First-principles data

crystal & system & functional & remark & transition level above valence band of InAs (+2/+1) [eV] & transition level below conduction band of InAs (+2/+1) [eV] & transition level above valence band of amorphous HfO2 (+2/+1) [eV] & transition level below conduction band of amorphous HfO2 (+2/+1) [eV] \\
\hline
In-for-As substitution near the interface of HfO$_{2}$ with In-terminated InAs(001) & InAs side of interface 1 (upper cation-terminated (001) face, against HfO$_{2}$), 8.2 Å deep, coordinated by 4 In & HSE06 & one site in one model; not converged with the cell's size; this method missed its lab check & 0.00 & 0.24 & 2.56 & 2.99 \\